{"formula": "monoclinic Y2MnPdO6", "sg": "P2_1/c", "xc": "r2SCAN+U", "isochoric specific heat capacity (298 K) [kJ/(kg K)]": 0.456}
{"formula": "monoclinic Ni(H2PO4)2·2H2O", "sg": "P2_1/c", "xc": "r2SCAN+U+rVV10", "isochoric specific heat capacity (298 K) [kJ/(kg K)]": 0.881}